Calculated properties

SevenNet-0+D3(BJ) (machine-learned potential) run on Li2HfF6 [P-31m], neutral N interstitial, 27-atom cell, from the pure elements finished: formation energy = 6.2 eV
r²SCAN+D3(BJ)-ATM run on SrMgRh₄ [No. 216], neutral O at an interstitial site, 24-atom cell, chemical potentials of the pure elements finished: formation energy = -1.9 eV